Simulation summary

| formula | space group | system | functional | remark | result |
|---|---|---|---|---|---|
| Mg2C | Fm-3m | +3% biaxial strain in the (001) plane | vdW-DF-cx | - | E_strained − E_unstrained 19.70 meV/atom; average in-plane normal stress (+ tensile, − compressive) 6.988 GPa |
| intermetallic VNi₆In | P4/mmm | - | SCAN | doubtful: it includes the strain energy of another functional's geometry | enthalpy of formation -0.16 eV per atom |